r2SCAN meta-GGA gives Sb3Al2N3P2 [Cm] a formation energy of -0.1 eV per atom. r2SCAN meta-GGA gives Cs3InF4 [R3m, no. 160] a formation energy of -2.7 eV per atom. revTPSS gives TaNbN2 [Cm] (remark: doubtful: it includes the strain energy of another functional's geometry) a formation energy of -0.7 eV per atom. r2SCAN meta-GGA predicts that Ti3VC2P2 [P-3m1] has a formation energy of -1.1 eV per atom. DFT (PBEsol) gives Nb5WMn4 [P4/mmm, no. 123] a formation energy of -0.1 eV per atom. HSE06 hybrid DFT predicts that Li2RaGeSe4 [I-42m, no. 121] has a formation energy of -1.3 eV per atom. DFT (PBEsol) gives Au3In4Sn [P4mm, no. 99] a formation energy of -0.1 eV per atom. rev-vdW-DF2 gives Hf2VS4Te2 [Cm, no. 8] a formation energy of -1.2 eV per atom.